Computed values

With r2SCAN, we obtain for Pr2MoB2O9 in No. 2 an average QTAIM charge of Pr of 2.34 e, an average QTAIM charge of Mo of 2.74 e, an average QTAIM charge of B of 2.42 e and an average QTAIM charge of O of -1.36 e.
With r2SCAN, we obtain for ThCo in Cmcm an absorptive part of the interband relative permittivity at 0.5 eV of 35, an absorptive part of the interband relative permittivity at 0.75 eV of 49, an absorptive part of the interband relative permittivity at 1 eV of 42, an absorptive part of the interband relative permittivity at 1.25 eV of 36, an absorptive part of the interband relative permittivity at 1.5 eV of 36 and an absorptive part of the interband relative permittivity at 2 eV of 31.